formula; space group; system; functional; remark; result
CeAgPb (10-10); P6_3mc, #186; 4.2 Å slab; GGA-PBEsol; -; work function 4.14 eV
BaCuSi; P4/nmm, #129; neutral H interstitial (H(i)), 24-site supercell, all Δμ = 0 relative to the elemental phases; GGA-PBEsol; -; defect formation energy -0.37 eV
SnSTe; P2_1/m, #11; -; HSEsol; -; density of states within about 0.4 eV of the Fermi level 0.188 states/eV per atom
NbWGe4; C2/m, #12; -; LDA; doubtful: it includes the strain energy of another functional's geometry; energy of formation -0.18 eV/atom
MgCuP (001); P4/nmm, #129; 12.2 Å slab; LDA; -; electron affinity 3.23 eV
FePt3Ni4 (010); Immm, #71; 3.7 Å slab; EAM (force field); -; surface energy 2.54 J/m2
V3Cr2 (001); I4/mmm, #139; 21.8 Å slab; HSE06; -; work function 3.90 eV
Cu2In2Sb (010); C2/m, #12; 11.5 Å slab; GGA-PBEsol; -; surface energy 0.75 J/m2
Hf2ZrC2N (11-20); P-3m1, #164; 9.8 Å slab; r²SCAN; -; work function 3.26 eV
Y4SiPTe2; P2/m; -; GGA-PBEsol; -; "density of states within about 0.4 eV of the Fermi level 0.280 states/eV per atom; shear modulus (Hill average) 45.84 GPa; Young's modulus (Hill average) 113.7 GPa; highest zone-centre vibration of the computed cell 313.9 cm⁻¹; Poisson's ratio (Hill average) 0.240; longitudinal speed of sound in a polycrystal 4.967 km/s"
Ta2NbCo9 (0001); R-3m, #166; 12.3 Å slab; HSE06; -; net moment 0.71 μB/atom
NaSrAs (110); F-43m, #216; 12.6 Å slab; rVV10; doubtful: it includes the strain energy of another functional's geometry; surface energy 0.63 J/m2
NbVI6; P-31m; neutral Li interstitial, 24-atom cell; N12; doubtful: the moment doesn't fit the electron count, so bands are partly filled on this k-mesh; "net spin moment of the cell 9.51 μB; largest spin moment on one atom 2.130 μB"
CsHS2O7 (001); P-1, #2; 8.6 Å slab; r²SCAN; -; surface energy 0.16 J/m2
Ba2Ga3Sn5; C222; -; HSE06; -; density of states within about 0.4 eV of the Fermi level 0.355 states/eV per atom
V4N2PAs; P-6m2, #187; Cl substitutional on N (Cl(N)), 1/8 substitution; HSE06; -; substitution energy 2.00 eV
In2GaP2As; P-3m1, #164; -; GGA-PBEsol; -; bulk modulus 83 GPa
Cd4Se3Te; P3m1, #156; neutral interstitial Cd (Cd(i)), 48-site supercell, all Δμ = 0 relative to the elemental phases; MACE-MPA-0+D3(BJ) (machine-learned potential); -; defect formation energy 1.33 eV
AuCoS2; P2/c; Pb substituting for Au, 1 in 8; HSE06; -; substitution energy 0.71 eV
Pb7Se4Te3; Cm, #8; S substitutional on Se (SSe) (site 4 of 4), 1/12 substitution; GGA-PBEsol; -; "lattice constant a 7.632 Å; lattice constant b 4.411 Å; lattice constant c 25.35 Å; mean distance from the doped site to its 6 nearest neighbours 3.002 Å; change in volume per atom -0.440 %"
KSbO3; Fd-3m, #227; As substitutional on Sb (AsSb), 1/8 substitution; HSE06; -; "calculated widest gap near the Fermi level 2.738 eV; calculated gap between filled and empty levels 2.738 eV"
Sc4BiSe3; I4/mmm, #139; -; GGA-PBEsol; -; energy of formation -1.39 eV/atom
Sr2ZnAsBi; Cmc21; -; WC; doubtful: the gap is so narrow that the bands may be inverted; hole mass (harmonic mean over directions) 0.090 m_e
Pb4GeTe5; R-3m; (11-20) surface, 8.9 Å film; PET-OMAD-S (machine-learned potential); -; surface energy 0.28 J/m2